1. VF5 (P-4): HSE06 calculated bandgap 4.87 eV
2. Ta4Si2Te5S3 (P1, no. 1): r2SCAN+rVV10 formation energy -0.61 eV per atom
3. SrY3Si4 (P21/m): r2SCAN shear modulus 58 GPa, E 139 GPa
4. AgBiSe2 (Pnma): r2SCAN+rVV10 net magnetization 0.00 μ_B/atom
5. Hf32O15N32(111) (P1, no. 1): r2SCAN γ_surf 1.50 J m-2
6. Rh2O3(II)-type aluminum oxide: r2SCAN mass density 4.07 g/cm³, formation energy with respect to competing phases 101 meV/atom, E_coh 6.35 eV per atom [observed: Al2O3 (phase not stated): density 3.99 g/cm³ (298 K, hexagonal), cohesive energy 3076 kJ/mol (298 K, enthalpy of atomisation at 298.15 K)]
7. Ba4Ru3O10 (Cmce, no. 64), neutral O vacancy defect (Vac_O), O-rich growth conditions: r2SCAN formation energy E_f 3.56 eV
8. Fe7Co4Ga (P-1, no. 2): r2SCAN bulk modulus B 183 GPa
9. La2O2(O2) (C2/m): HSE06 calculated bandgap 5.28 eV
10. CsRb3Cd4Cl12 (Im-3, no. 204): r2SCAN+rVV10 net magnetization 0.00 μ_B/atom
11. FeB4O7 (Cmcm): r2SCAN+U shear modulus 121 GPa, E 310 GPa
12. Cd15Ga16SnO16N16 (P1, no. 1): HSE06 mass density 6.53 g/cm³
13. Pb3Ir3O11 (Pn-3, no. 201): r2SCAN atomic volume 12.7 Å³/atom
14. Bi10MnTe7 (P-3m1): r2SCAN+U+rVV10 atomic volume 34.0 Å³/atom
15. Na2NdPd2 (P4/mbm, no. 127): r2SCAN atomic volume 24.3 Å³/atom
16. Zr4N5H (I4, no. 79): r2SCAN net magnetization 0.00 μ_B/atom